Computed values

Task: estimate the DFT-r2SCAN result for hexagonal Na3P (P6_3cm).
Answer: energy separation between the two highest valence bands 0.00 eV